Compound; Symmetry; Theory; Energy of formation [eV/atom]
VTa3O10; #38; GGA-PBE; -2.64
Sr3P4; Fdd2; GGA-PBE; -0.98